atomic I adsorbed on Si-terminated NiSi2(111) precovered with 1.7 PF3 per nm², 1.15 nm² cell by rev-vdW-DF2 (remark: an adsorbed state may be short-lived) → nearest-neighbour I_ads–Si_surf distance 2.52 Å